Calculated properties

gas-phase dissociative electron attachment e⁻ + SnMe2(OH) → SnMe2 + OH⁻ / CCSD(T)//ωB97X-D3(BJ) (remark: not checked against measurements) / thermochemical threshold at 0 K: 1.05 eV
amorphous SiO₂ with 4.1 OH/nm², reaction O-[C4H12NSi]* + MoCp2H2 → O-MoH(C5H5)2* + [C4H12NSi]H (MoCp2H2 = bis(cyclopentadienyl)dihydridomolybdenum) at a full inhibitor layer of bis(dimethylamino)dimethylsilane (bound by SiMe2(NMe2)2 + H* → SiC4H12N* + C2H7N; 2.1 per nm²), less one molecule per cell,, 1.45 nm² surface unit cell / r²SCAN+rVV10 (remark: an unconfirmed saddle; one patch of a glass that a learned potential made; the reference layer relaxed to a lower form; the slab has a lower form) / Bader charge of the reacting O atom at the transition state: -1.58 e / Bader charge of the reacting Si atom at the transition state: 2.95 e / Bader charge of the reacting Mo atom at the transition state: 1.47 e / Bader charge of the reacting H atom at the transition state: -0.66 e
wurtzite AlN with B on 8.33% of the cation sites and Y on 8.33% of the cation sites, stress-free, one quasi-random Al40B4Y4N48 cell / r²SCAN+rVV10 / longitudinal acoustic velocity along c (open circuit): 10.09 km s⁻¹
the reaction Ru(MeCp)2* → Ru(cyclo[C(CH2)CHCHCHCH])(MeCp)* + H* on Ru(0001) / r²SCAN+rVV10//rev-vdW-DF2 (remark: this method puts whole depositions too far uphill) / reaction energy with each species adsorbed separately: -2.13 eV
a-InGaZnO (In:Ga:Zn = 1:4:1), O atom (bonded to 3 Ga at 1.85 to 1.92 Å), defect-free, melt-quenched sample 2 / HSE06 on r²SCAN geometries (remark: such values missed their lab check; a learned potential made the glass) / ¹⁷O quadrupolar coupling constant C_Q: 4.12 MHz
adsorbate-free α-Al₂O₃(0001), ligand transfer O* + CF4 → O-CF3* + F*, which hands F to a top Al atom (originally bonded to 3 O), surface unit cell of 1.37 nm² / RPBE//r²SCAN+rVV10 (remark: not checked against measurements; other bonds change too) / ΔE_rxn (separated reactants → product): -2.01 eV
C₂H₄ on Al-precovered (9.3 nm⁻²), Al-terminated RuAl(100), 1.07 nm² surface supercell / r²SCAN+rVV10//rev-vdW-DF2 (remark: the same calculation in rev-vdW-DF2 missed its lab check on clean surfaces) / ΔE_ads (negative for stable adsorption): -1.21 eV / change in adsorption energy relative to the clean surface (positive = weaker binding): -0.40 eV
[Si(C₂H₃O₂)(OH)₄]⁻ + C₂H₄O₂ = [Si(C₂H₃O₂)₂(OH)₃]⁻ + H₂O (aqueous), ligand, in any protonation state: acetate / ωB97M-V/SMD//B3LYP-D4 with 12 explicit outer waters (remark: not checked against measurements, and ωB97M-V/SMD's mean absolute error on binding constants is 1.8 log units) / decimal logarithm of the equilibrium constant K at 25 °C: 1.9 / standard reaction Gibbs energy at 25 °C: -10.9 kJ mol⁻¹